Calculations on a short-circuited Pt(110)/HfO₂(001)/Pt(110) capacitor with a monoclinic (P21/c) film (8 cation planes thick, clamped to the polar phase's lattice, twofold axis a along the polar phase's long axis, fcc Pt strained to fit the film, abrupt single-domain model) with PBEsol on r2SCAN+rVV10 geometries (remark: not checked against measurements; the electrode is strained by up to 6.2%; an electrode reconstructed; an electrode reconstructed in the reference capacitor) yield an energy measured from that of the same MIM capacitor with a polar film of -43 meV per formula unit and an interface and electrostatic-field part of the energy difference from the polar capacitor of 0.10 J/m^2. With optB88-vdW//rev-vdW-DF2, we obtain for the loss of one O atom from adsorbed CH₃CH(CH₂)O to the Si/Ti-terminated Ti₅Si₃(0001) surface, leaving CH₃CHCH₂* and O* (remark: not checked against measurements; the program warned about an electronic state; an adsorbed atom has sunk below the surface) a reaction energy relative to isolated adsorbed species, without coadsorbate interactions of -2.59 eV. Calculations on a Zr atom (bonded to 3 N and 5 C, and to F of the surface) of intact adsorbed ZrCp(NMe2)3 on fluorinated m-HfO₂(-111) at a coverage of 18.3 F atoms nm⁻² (coverage 0.76 per nm²) with r2SCAN ΔSCF on r2SCAN+rVV10 geometries (remark: not checked against measurements; the surface is metastable, as it has a lower form; partly dissociated, with a bond stretched by over 18%; a bond of the surface opens; less sure for a transition metal in a compound) yield a ΔE_B Zr 3d5/2 relative to ZrCp(NMe2)3 in the gas phase, Zr with 3 N and 5 C neighbours of 2.01 eV, an initial-state part of the Zr 3d5/2 shift (relative to Zr bonded to 3 N and 5 C in gaseous ZrCp(NMe2)3) of 2.79 eV and a final-state (screening) part of the Zr 3d5/2 shift (relative to Zr bonded to 3 N and 5 C in gaseous ZrCp(NMe2)3) of -0.78 eV. Calculations on an O atom (bonded to 1 Ga and 2 Zn; 3.07 Å from the defect) at interstitial H (charge +1; as a hydroxyl; nearest metals Ga at 2.3 Å, Zn at 2.3 Å, Ga at 2.6 Å, Ga at 2.7 Å and Ga at 2.8 Å) in amorphous Ga-Zn oxide (Ga:Zn = 5:1) with HSE06 on r2SCAN geometries (remark: such values missed their lab check; a learned potential made the glass; includes a lasting rearrangement of the glass) yield a ¹⁷O quadrupolar coupling constant C_Q of 5.75 MHz. Calculations on an O atom (bonded to 3 In at 2.09 to 2.17 Å) in amorphous In-Zn oxide (In:Zn = 1:1) (defect-free, quenched sample 5) with LAK on r2SCAN geometries (remark: such values missed their lab check; a learned potential made the glass) yield a ¹⁷O quadrupolar coupling constant C_Q of -3.50 MHz. With B3LYP-D4/C-PCM, we obtain for TS1 for Ta–O bond cleavage in TaO(OH)₂-OTaO(OH)₂ (Ta₂O₅ cluster model) by aqueous HF₂⁻ (1 further explicit water, etchant at 1 mol/L, a path on which the metal first binds the new group; at this point: Ta-F forms) a Ta(central)–O(leaving) bond length of 1.897 Å, an imaginary frequency (absolute value) of 72 cm^-1, a d(Ta–F) of the forming bond of 3.283 Å and an entering group–reaction centre–leaving group angle of 72 degrees. With ωB97M-V/SMD//B3LYP-D4, we obtain for the Si-Ge bond-breaking step in wet etching of SiGe (modeled by the Si(GeH₃)(OH)₂-GeH₃ cluster) by liquid water (4 further explicit waters, in pure water, associative path) (remark: this method missed its lab check; in ωB97M-V/SMD it lies below a neighboring minimum, so is no barrier from that side) a G(TS3, H transfer) − G(isolated reactants) at 25 °C of 43.7 kJ mol⁻¹. Calculations on the etch step (*Si)3Si(OH) + HBr(g) → (*Si)3SiBr + H2O(g) (HBr replacing OH) on silicon (111) with a full monolayer of OH, one on each top-layer atom (1.15 nm² cell) with RPBE//r2SCAN+rVV10 (remark: not checked against measurements; a proton is already shared or passed in the adsorbed state) yield a binding energy of the reactant to the surface (negative if bound) of -0.06 eV. With optB88-vdW//rev-vdW-DF2, we obtain for the reaction Al(CH3CH(CH2)CH3)2(iPr-amd)* → Al(CH3CH(CH2)CH3)(iPr-amd)* + CH3CH(CH2)CH3* on Al/Cu-terminated η2-CuAl(001) (axes b < c < a) (iPr-amd: N,N'-diisopropylacetamidinate) (remark: the same calculation in rev-vdW-DF2 missed its lab check) an activation energy (E_a) relative to the adsorbed reactant state of 0.31 eV and a transition-state energy relative to the gas-phase reactant of -1.35 eV. Calculations on the ligand-exchange pathway from MoF₅ + SiCl₄ to MoClF₄ + SiCl₃F in the gas phase with transition-state theory with Eckart tunneling on ωB97M-V//ωB97X-D3(BJ) (remark: not checked against measurements) yield a log10 of the high-pressure-limit rate constant (cm³ molecule⁻¹ s⁻¹) at 100 °C of -19.8, a log10 of the high-pressure-limit rate constant (cm³ molecule⁻¹ s⁻¹) at 200 °C of -18.8, a log10 of the high-pressure-limit rate constant (cm³ molecule⁻¹ s⁻¹) at 300 °C of -18.1 and a log10 of the high-pressure-limit rate constant (cm³ molecule⁻¹ s⁻¹) at 400 °C of -17.6. With ωB97M-V//ωB97X-D3(BJ), we obtain for the gas-phase dissociation NbF4(NEtMe)⁺ → NbF3(NEtMe) + F⁺ (remark: not checked against measurements; the ion is at best metastable) an energy of dissociation at 0 K of 13.91 eV. With rev-vdW-DF2//r2SCAN+rVV10, we obtain for the reaction Fe(CH3)* + Cl* + CH4(g) → Fe(CH3)2* + HCl(g) at a top Fe atom (originally bonded to 5 Cl) on FeCl2(10-14) (1.50 nm² cell) (remark: not checked against measurements; another spin state is close in energy; includes a rearrangement of the surface; its electronic state is in doubt) a reaction energy of ligand uptake of 1.02 eV. Calculations on Sᵢ in W [No. 223] (most stable site, S next to 5 W, S taken from S2 gas) with r2SCAN+rVV10 on rescaled r2SCAN geometries (remark: not checked against measurements) yield a heat of solution without zero-point correction of 3.25 eV and a ΔE_sol (with r2SCAN ZPE correction) of 3.32 eV. Calculations on a Ga atom (neighbours O at 1.93, 1.97, 1.98, 2.02 and 2.19 Å; H at 1.67 Å; nearest metal Ga at 2.81 Å; 1.67 Å from the defect) at interstitial H (charge -1; as H on metal; nearest metals Ga at 1.7 Å, Zn at 1.8 Å, Ga at 2.2 Å, Zn at 3.0 Å and Ga at 3.1 Å) in Ga-Zn-O in the amorphous phase (Ga:Zn at. ratio 2:1) with HSE06 ΔSCF on r2SCAN geometries (remark: not checked against measurements; a learned potential made the glass; usually not the lowest form at this charge; without the cell's charged background, about 0.2 eV higher per unit of positive charge) yield an E_B(Ga 2p) − ⟨E_B(Ga 2p, defect-free film)⟩ of -1.06 eV. Calculations on the etch reaction CdF2(s) + 2 H2(g) → CdH2(g) + 2 HF(g) of crystalline CdF₂ [Fm-3m] with ωB97M-V//r2SCAN+rVV10 (remark: only r2SCAN+rVV10 has a lab check's verdict) yield an overall ΔE per removed atom of 3.48 eV. With r2SCAN+rVV10, we obtain for the reaction Ga(C2H5)3(g) → Ga(C2H5)2* + C2H5* (dissociative adsorption; Ga(C2H5)2 goes to the Sb atom and C2H5 to the In atom) at two bonded surface atoms (bare In and bare Sb) on clean (110) surface of InSb (1.80 nm² cell) a ΔE_ZPE of the intrinsic activation barrier (adsorbed state → TS) of 0.00 eV, a change in the transition-state energy on including ZPE, versus separated reactants of 0.01 eV, a change in zero-point energy on adsorption, before reaction of 0.01 eV and a ΔZPE of reaction (separated reactants → product) of -0.01 eV. With HSE06-D3(BJ)//r2SCAN+rVV10, we obtain for the reaction F* + H* → HF(g) (recombinative desorption) at two top atoms that face each other across a trough (Si-F and Ge-H) on otherwise H-covered Si(110) (1.25 nm² cell) (remark: not checked against measurements) a reaction energy including product desorption of 2.90 eV, a pre-desorption reaction energy (to adsorbed products) of 2.78 eV and a product desorption energy of 0.11 eV. Calculations on the reaction Mo((CH3)3CN)2Cl2(g) + chd(g) → Mo(s) + C6H6(g) + 2 CH3C(CH2)CH3(g) + H2(g) + N2(g) + 2 HCl(g) (chd: 1,3-cyclohexadiene) with CCSD(T) with measured sublimation enthalpies yield a ΔH_rxn(298 K) of 1.23 eV. Calculations on the reaction La-O + CH3OH → La-OCH3 + H-O of one molecule with one La-O bond in amorphous LaAlO3 (at one 2.33 Å bond picked as typical, with the attacked La bonded to 7 O, and the leaving O to 1 Al and 2 La at angles of 98° and 131° to the bond) with PBE0-D3(BJ) on r2SCAN+rVV10 geometries (remark: barely checked against measurements; a learned potential made the glass; other bonds change too; probably about 0.2 eV too low, to judge by coupled cluster on molecules; the search is unsure in glasses with a metal; the attacked bond doesn't fully break; includes a lasting rearrangement of the glass; a higher saddle may lie on the way) yield a TS energy (relative to the isolated molecule and bare glass) of 1.75 eV. With DFT (r2SCAN), we obtain for Cu substituting for Ir at the metastable form of the coincidence interface of IrAl(110) with O-terminated α-quartz SiO2(0001) (one solute atom per 1.27 nm², matched at 10:6 surface cells, rotated by 0°, SiO2 strained by 1.4% and -0.6%) (remark: not checked against measurements; an idealized interface, with no sites tried inside the SiO2; the partner has distorted; the clean interface may be only metastable; the host has moments that may be an artifact; the conductor would break within itself first; the fracture surfaces are metastable; the bare oxygen-rich face may have a lower form) a free-surface segregation energy (substitutional, bulk IrAl reference, solute on the IrAl fracture face, negative = binding) of -2.03 eV. With RPBE ΔSCF on r2SCAN+rVV10 geometries, we obtain for a C atom (bonded to 3 H and C) of intact adsorbed HNEtMe on clean Cu(111) surface (coverage 1.14 per nm²) (remark: not checked against measurements; the hole is probably overscreened in this small cell) a core-level C 1s binding-energy shift (relative to C bonded to 3 H and C in gaseous HNEtMe, after adding the adsorbate-free surface's work function) of -0.98 eV. With rev-vdW-DF2, we obtain for AlH2Cp(ads) → AlH₂(ads) + C5H5(ads) on Al/Ru-terminated RuAl (110) (remark: this method missed its lab check; an adsorbate's ring lies on the surface, and has nearly left its metal; only an estimate, as no saddle converged; further bonds break past the saddle) an activation energy (E_a) relative to the adsorbed reactant state of 0.76 eV. Calculations on the gas-phase ligand exchange ZrH2F2 + SiH4 → ZrH3F + SiH3F with transition-state theory with Eckart tunneling on PW6B95-D3(BJ)//ωB97X-D3(BJ) (remark: not checked against measurements) yield a log10 of the high-pressure-limit rate constant (cm³ molecule⁻¹ s⁻¹) at 100 °C of -26.5, a log10 of the high-pressure-limit rate constant (cm³ molecule⁻¹ s⁻¹) at 200 °C of -23.7, a log10 of the high-pressure-limit rate constant (cm³ molecule⁻¹ s⁻¹) at 300 °C of -21.8 and a log10 of the high-pressure-limit rate constant (cm³ molecule⁻¹ s⁻¹) at 400 °C of -20.5. With ωB97M-V//ωB97X-D3(BJ), we obtain for the homogeneous gas-phase protolytic reaction between SnH(CH₃)₃ and H₂ producing SnH₂(CH₃)₂ and CH₄ an enthalpy of reaction at 298 K of -34.2 kJ mol⁻¹, a Δ_rG(100 °C, 1 bar) of -40.4 kJ mol⁻¹, a Δ_rG(200 °C, 1 bar) of -41.9 kJ mol⁻¹, a Δ_rG(300 °C, 1 bar) of -43.1 kJ mol⁻¹ and a Δ_rG(400 °C, 1 bar) of -43.9 kJ mol⁻¹. With RPBE on r2SCAN geometries, we obtain for Mo diffusion via vacancies in IrSi [No. 62] (on Ir's site, paired with a vacancy of Ir, axes b < a < c) (remark: not checked against measurements) an impurity–vacancy binding energy (positive if attractive) of 0.11 eV. Calculations on the band of the symmetric C-H stretch of CH3 bonded to C (one mode per cell) at the reacting site after the step Ge-H* + Hf(NEtMe)4 → Ge-NEtMe* + HfH(NEtMe)3 on dimerized Ge(100) slab (2×1 reconstruction, one terminal H per dimer atom) (1.3 nm² cell) with r2SCAN+rVV10 (remark: not checked against measurements; the product may have lower forms) yield an IR band intensity per simulation cell (electric field along the surface normal) of 4.4 km/mol. Calculations on an O atom (neighbours Ga at 1.92 Å (which has 4 O), Ga at 2.00 Å (4 O), Ga at 2.01 Å (5 O), Ga at 2.34 Å (5 O); 2.07 Å from the defect) at an O vacancy (charge +2; the missing O was bonded to 3 Ga; nearest metals Ga at 1.7 Å, Ga at 2.1 Å, Ga at 2.8 Å, Ga at 3.1 Å and Ga at 3.6 Å) in Ga₂O₃ with an amorphous structure (1 eV broadening, energy scale calibrated to ZnO's measured peak) with r2SCAN with a full core hole (remark: not checked against measurements; a learned potential made the glass; includes a lasting rearrangement of the glass) yield an O K-edge absorption cross section at the 1st of 2 peaks of 1.18 Mb and a cross section at the 2nd of 2 maxima in the O K-edge NEXAFS of 0.78 Mb. With DFT (r2SCAN), we obtain for BAs (F-43m) with Cd on 6.25% of the B sites (2.3×10²¹ cm⁻³) (periodic array of neutral dopants, at the undoped r2SCAN lattice, no spin-orbit coupling) (remark: the same calculation in HSE06 missed its lab check) a calculated ΔE_g on doping (host-like band edges) of -0.390 eV. With DFT (r2SCAN), we obtain for an O atom (bonded to 2 In and 1 Ga; 3.52 Å from the defect) at an O vacancy holding one H (charge +1; as H on metal; the missing O was bonded to 3 In and 1 Ga; nearest metals In at 2.2 Å, In at 2.2 Å, In at 2.2 Å, Ga at 2.3 Å and Ga at 4.0 Å) in In-Ga-O in the amorphous phase (In:Ga at. ratio 2:1) (remark: not checked against measurements; a learned potential made the glass; without the cell's charged background, about 0.2 eV higher per unit of positive charge; with the core hole its sign may differ) an O 1s binding energy shift in the initial-state approximation, relative to the O mean in the pristine film of -0.34 eV and an initial-state O 1s core-level binding energy shift relative to the same atom in the defect-free structure of 0.05 eV. With PBE0-D3(BJ)/SMD//B3LYP-D4, we obtain for the aqueous In(OH)₂(H₂O)-OIn(OH)₂(H₂O) + H₂O₂ reaction (In–O cleaved, etchant O–O bond preserved, In₂O₃ cluster model) (3 further explicit waters, etchant at 1 mol/L, an alternative to the lowest path found, a path on which the metal first binds the new group) (remark: this method missed its lab check; the metal has fewer neighbors than in many solids, so may react far more easily than its film; the metal may hold too few waters; ωB97M-V's barriers on metals are below measured ones; forms with a further bridge, which can be much lower, were left out) a ΔG‡ at 25 °C (maximum rise in G from the reactants or any prior minimum) of 35.3 kJ mol⁻¹. With HSE06-D3(BJ)//r2SCAN+rVV10, we obtain for a neutral In atom on Si's site in clean As-terminated Si(001)-(2×1) (2.36 nm² cell) (remark: r2SCAN+rVV10 missed its lab check; its electronic state is in doubt) a segregation energy from the ninth to the third atomic layer (between the dimer rows), negative if favourable of -0.54 eV and an energy of the atom in the fourth layer between the dimer rows relative to the ninth layer of -0.30 eV. Calculations on the (Sc_{Zr}–Mg_{Zr}) defect complex in monoclinic ZrO₂ [No. 14] (charge -1, atom: O with 1 O at 1.49 Å, 1 Mg at 2.05 Å and 1 Zr at 2.23 Å, 2.0 Å from the defect) with r2SCAN ΔSCF (remark: such values missed their lab check) yield an O 1s core-level shift relative to the same site in the perfect crystal of 2.02 eV, an O 1s core-level shift with respect to the site-averaged pristine bulk value of 1.79 eV, an O 1s BE shift due to initial-state effects, relative to the same lattice site in the pristine bulk of 1.71 eV and a final-state term of the O 1s CLS (referenced to the equivalent site in the defect-free bulk) of 0.31 eV.